First-principles data

Compound & Symmetry & Case & Method & Remark & Static ε$_r$ & experimental value \\
\hline
Cs2HfCl6 & Fm-3m & - & DFT-PBEsol & - & 6.8 & - \\
SrInGeH & P3m1 & - & DFT-PBEsol & doubtful & 26.0 & - \\
MgSc$_2$ZrO$_6$ & R3 & - & DFT-PBEsol & - & 18.5 & - \\
SrSeO$_4$ (strontium selenate) & I4$_1$/a & - & DFT-PBEsol & - & 9.9 & - \\
MgK$_2$ZnH$_6$ & Fm$\bar{3}$m & - & r2SCAN+D4 & - & 12.9 & - \\
double perovskite Ba2YSbO6 & Fm-3m & - & DFT-PBEsol & - & 26.4 & static permittivity 25 (cubic) \\
trigonal H6 In1 Na1 Ru1 & P312, no. 149 & - & DFT (LDA) & - & 14.4 & - \\
RbCsSc$_2$Se$_4$ & P$\bar{6}$m2 & - & DFT-PBEsol & - & 15.2 & - \\
LiScAlBiO$_6$ & R3 & under uniaxial strain of -3% in the [1$\bar{1}$00] direction & DFT-PBEsol & - & 15.0 & - \\
Li2CdI4 & P-42m & - & DFT-PBEsol & - & 5.8 & - \\
Zr$_2$Pt$_2$GaAs & I$\bar{4}$2d & - & DFT-PBEsol & doubtful & 22.1 & - \\
BaHOI & P6$_3$mc & at a pressure of 1.5 GPa & DFT-PBEsol & - & 7.4 & - \\
CsRbPdH4 & Pmmm & - & N12 & - & 7.6 & - \\
La4S2TeSeH4 & C2/m & +0.75% biaxial strain in the (010) plane & DFT-PBEsol & - & 15.3 & - \\
MgBiO3 & R-3 & - & DFT-PBEsol & doubtful & 22.0 & - \\
NaAlS$_2$ & P$\bar{4}$m2 & - & GAM & - & 6.6 & - \\
CdLuNO & Pmma & - & DFT-PBEsol & doubtful: two programs disagree under PBEsol & 20.7 & - \\
Rb3CdH5 & I4/mcm & - & DFT-PBEsol & - & 8.8 & - \\
Ti$_2$Pd$_2$GeSi & R3m & - & DFT-r2SCAN & - & 24.5 & - \\
VSbO$_5$ & P4/nmm & - & PBEsol+U+D3(BJ)-ATM & doubtful: it relaxed to a cell whose proportions differ from the given one's by over 8% & 26.7 & - \\
Ca2PF & Pmmn & - & DFT-PBEsol & doubtful & 14.8 & - \\
Bi$_2$In$_2$S$_3$O$_3$ & P1 & - & DFT-r2SCAN & - & 23.0 & - \\
Rb$_3$CuI$_2$ & Immm & - & DFT-PBEsol & - & 6.3 & - \\
BeZn$_4$Se$_3$Te$_2$ & Imm2 & - & DFT-r2SCAN & - & 9.8 & - \\
Sr2AlNbO6 & I4/m & - & DFT-PBEsol & - & 27.1 & Sr2AlNbO6 (Fm-3m): static permittivity 19 (ceramic, at 8.3 GHz, sintered in oxygen) \\
BeMg3S2SeTe & Cm & - & DFT-PBEsol & - & 7.8 & - \\
AlInN$_2$ & P$\bar{4}$m2 & under uniaxial strain of +3% in the [100] direction, other dimensions fixed & DFT-PBEsol & doubtful & 11.6 & - \\
MgCd$_3$S$_2$Te$_2$ & Amm2 & - & DFT-PBEsol & doubtful & 10.3 & - \\
LuMoO4F & P-1 & - & DFT-PBEsol & - & 8.1 & - \\
4H-zinc monosulfide & - & [1$\bar{1}$00]–[11$\bar{2}$0] shear strain: +2.25% & DFT-r2SCAN & - & 8.5 & unstrained ZnS (β, F-43m): static permittivity 8.3 \\
CdB$_2$SiO$_6$ & R$\bar{3}$ & - & DFT-r2SCAN & - & 8.8 & - \\
GeSi4C5 & Imm2 & - & DFT-PBEsol & doubtful & 10.6 & - \\